Simulation summary

Fe6Zn5 (space group C2/m, monoclinic), u: 6.6, double counting: fixed, bands: pbesol, kelvin: 600 | PBEsol+DMFT at 600 K with U = 6.6 eV and a fixed double counting, paramagnetic | charge gap of the paramagnetic DMFT solution 0.0 eV | largest dynamically screened local magnetic moment along a single axis in the paramagnetic phase (DMFT) 2.06 μB | max. local √⟨m_z²⟩ (DMFT) 2.44 μB
CaFe5As3 (space group P2_1/m, monoclinic) | r2SCAN+DMFT at 600 K with a fixed double counting, paramagnetic | charge gap of the paramagnetic DMFT solution 0.0 eV | max. local √⟨m_z²⟩ (DMFT) 2.51 μB | largest dynamically screened local magnetic moment along a single axis in the paramagnetic phase (DMFT) 2.11 μB
MnFeB3 (space group Cmcm) | PBEsol+DMFT at 600 K with a fixed double counting, paramagnetic | charge gap of the paramagnetic DMFT solution 0.0 eV | max. local √⟨m_z²⟩ (DMFT) 2.31 μB | largest dynamically screened local magnetic moment along a single axis in the paramagnetic phase (DMFT) 1.47 μB
ZrMn6Sn6 (space group P6/mmm) | r2SCAN+DMFT at 600 K with a fixed double counting, paramagnetic | charge gap of the paramagnetic DMFT solution 0.0 eV | max. local √⟨m_z²⟩ (DMFT) 3.22 μB | largest dynamically screened local magnetic moment along a single axis in the paramagnetic phase (DMFT) 2.87 μB